First-principles data

KIO3 in P2_13, H_{i} by r2SCAN+rVV10, against HSE06's band edges → donor level of interstitial hydrogen below the conduction-band minimum 2.10 eV, acceptor level position above E_v 4.13 eV, distance of the deepest charge transition level from the closer band edge 2.10 eV
Mo2N3 in C2/m, (023) surface by r²SCAN → γ_surf 2.37 J/m²